monoclinic Fe3Co2Pt3Ni4 (space group Pm), neutral Pt vacancy (next to 3 Co, 4 Fe, 1 Ni and 4 Pt), 24-atom cell, from the pure elements by MACE-MPA-0 (machine-learned potential) -> defect formation enthalpy ΔHf 1.83 eV